Simulation summary

CeCo2Ge2 [I4/mmm]
functional: r2SCAN meta-GGA
per-atom electron population of the occupied Ce(5d) states: 2.4
occupied Ce 5d band center relative to the Fermi level: -2.58 eV
per-atom electron population of the occupied Ce(4f) states: 1.1
occupied Ce 4f band center relative to the Fermi level: -0.52 eV
per-atom electron population of the occupied Co(3d) states: 7.9
occupied Co 3d band center relative to the Fermi level: -1.78 eV

Cs<sub>3</sub>Li<sub>2</sub>GaMo<sub>4</sub>O<sub>16</sub> [I-42d, no. 122]
functional: r2SCAN meta-GGA
per-atom electron population of the occupied Mo(4d) states: 3.4
barycentre of the filled part of the Mo 4d band referenced to the valence band edge E<sub>v</sub>: -3.15 eV
per-atom electron population of the occupied O(2p) states: 4.8
barycentre of the filled part of the O 2p band referenced to the valence band edge E<sub>v</sub>: -1.55 eV

IrPt<sub>3</sub>Sb<sub>8</sub> [R-3, no. 148]
functional: r2SCAN meta-GGA
per-atom electron population of the occupied Ir(5d) states: 8.2
occupied Ir 5d band center relative to the Fermi level: -2.62 eV
per-atom electron population of the occupied Pt(5d) states: 9.0
occupied Pt 5d band center relative to the Fermi level: -3.68 eV
per-atom electron population of the occupied Sb(5s) states: 1.7
occupied Sb 5s band center relative to the Fermi level: -9.21 eV

La2Ni4SnSb3 [P-4m2]
functional: r2SCAN meta-GGA
per-atom electron population of the occupied Sn(5s) states: 1.4
occupied Sn 5s band center relative to the Fermi level: -7.69 eV
per-atom electron population of the occupied Sn(5p) states: 2.8
occupied Sn 5p band center relative to the Fermi level: -3.39 eV
per-atom electron population of the occupied Sb(5s) states: 1.5
occupied Sb 5s band center relative to the Fermi level: -10.11 eV

Cd<sub>5</sub>(AsO<sub>4</sub>)<sub>3</sub>Cl [P6<sub>3</sub>/m, no. 176]
functional: r2SCAN meta-GGA
per-atom electron population of the occupied Cd(4d) states: 9.9
barycentre of the filled part of the Cd 4d band referenced to the valence band edge E<sub>v</sub>: -6.52 eV
per-atom electron population of the occupied As(4s) states: 0.5
barycentre of the filled part of the As 4s band referenced to the valence band edge E<sub>v</sub>: -8.78 eV
per-atom electron population of the occupied As(4p) states: 1.2
barycentre of the filled part of the As 4p band referenced to the valence band edge E<sub>v</sub>: -4.88 eV

Mg<sub>2</sub>Au<sub>8</sub>In [Immm, no. 71]
functional: r2SCAN meta-GGA
per-atom electron population of the occupied Au(5d) states: 9.8
occupied Au 5d band center relative to the Fermi level: -4.60 eV
per-atom electron population of the occupied In(5s) states: 1.3
occupied In 5s band center relative to the Fermi level: -6.50 eV
per-atom electron population of the occupied In(5p) states: 2.7
occupied In 5p band center relative to the Fermi level: -3.98 eV

Fe2Ti3Nb(PO4)6 [P1]
functional: r2SCAN+U
per-atom electron population of the occupied P(3p) states: 1.0
barycentre of the filled part of the P 3p band referenced to the valence band edge E<sub>v</sub>: -7.94 eV
per-atom electron population of the occupied O(2p) states: 5.0
barycentre of the filled part of the O 2p band referenced to the valence band edge E<sub>v</sub>: -5.70 eV

HfZr<sub>8</sub> [I4/mmm, no. 139]
functional: r2SCAN meta-GGA
per-atom electron population of the occupied Hf(5d) states: 3.0
occupied Hf 5d band center relative to the Fermi level: -1.46 eV
per-atom electron population of the occupied Zr(4d) states: 3.1
occupied Zr 4d band center relative to the Fermi level: -1.40 eV

Sc<sub>3</sub>AuAl<sub>2</sub> [P4/mmm, no. 123]
functional: r2SCAN meta-GGA
per-atom electron population of the occupied Sc(3d) states: 1.9
occupied Sc 3d band center relative to the Fermi level: -2.14 eV
per-atom electron population of the occupied Au(5d) states: 9.6
occupied Au 5d band center relative to the Fermi level: -5.36 eV
per-atom electron population of the occupied Al(3p) states: 2.5
occupied Al 3p band center relative to the Fermi level: -2.76 eV

Sc6Cu2Ga [Immm]
functional: r2SCAN meta-GGA
per-atom electron population of the occupied Sc(3d) states: 1.8
occupied Sc 3d band center relative to the Fermi level: -1.32 eV
per-atom electron population of the occupied Cu(3d) states: 9.6
occupied Cu 3d band center relative to the Fermi level: -3.69 eV
per-atom electron population of the occupied Ga(4s) states: 1.3
occupied Ga 4s band center relative to the Fermi level: -6.47 eV

(NH<sub>4</sub>)<sub>2</sub>NaAlF<sub>6</sub> [Fm-3m, no. 225]
functional: r2SCAN meta-GGA
per-atom electron population of the occupied F(2p) states: 5.7
barycentre of the filled part of the F 2p band referenced to the valence band edge E<sub>v</sub>: -1.20 eV

Sr3Pd4Si2 [C2/m]
functional: r2SCAN meta-GGA
per-atom electron population of the occupied Pd(4d) states: 9.4
occupied Pd 4d band center relative to the Fermi level: -3.35 eV
per-atom electron population of the occupied Si(3p) states: 3.3
occupied Si 3p band center relative to the Fermi level: -2.95 eV

CaScAlSiO<sub>6</sub> [P2<sub>1</sub>/c, no. 14]
functional: r2SCAN meta-GGA
per-atom electron population of the occupied Sc(3d) states: 1.2
barycentre of the filled part of the Sc 3d band referenced to the valence band edge E<sub>v</sub>: -2.34 eV
per-atom electron population of the occupied Al(3p) states: 0.7
barycentre of the filled part of the Al 3p band referenced to the valence band edge E<sub>v</sub>: -3.12 eV
per-atom electron population of the occupied Si(3p) states: 0.9
barycentre of the filled part of the Si 3p band referenced to the valence band edge E<sub>v</sub>: -4.04 eV

Mg<sub>5</sub>Pd<sub>2</sub>In<sub>5</sub> [C2/m, no. 12]
functional: r2SCAN meta-GGA
per-atom electron population of the occupied Pd(4d) states: 9.5
occupied Pd 4d band center relative to the Fermi level: -3.51 eV
per-atom electron population of the occupied In(5s) states: 1.4
occupied In 5s band center relative to the Fermi level: -5.63 eV
per-atom electron population of the occupied In(5p) states: 2.7
occupied In 5p band center relative to the Fermi level: -2.88 eV

C7H6HgI2N2 [P21/c]
functional: r2SCAN+rVV10
per-atom electron population of the occupied Hg(5d) states: 9.9
barycentre of the filled part of the Hg 5d band referenced to the valence band edge E<sub>v</sub>: -6.12 eV
per-atom electron population of the occupied C(2p) states: 2.8
barycentre of the filled part of the C 2p band referenced to the valence band edge E<sub>v</sub>: -4.81 eV
per-atom electron population of the occupied N(2p) states: 3.7
barycentre of the filled part of the N 2p band referenced to the valence band edge E<sub>v</sub>: -5.62 eV

Na<sub>2</sub>ThSnTe<sub>4</sub> [P2/m, no. 10]
functional: r2SCAN+rVV10
per-atom electron population of the occupied Th(6d) states: 2.4
per-atom electron population of the occupied Th(5f) states: 0.6
barycentre of the filled part of the Th 5f band referenced to the valence band edge E<sub>v</sub>: -1.56 eV
per-atom electron population of the occupied Sn(5s) states: 1.9
barycentre of the filled part of the Sn 5s band referenced to the valence band edge E<sub>v</sub>: -5.52 eV
per-atom electron population of the occupied Sn(5p) states: 1.8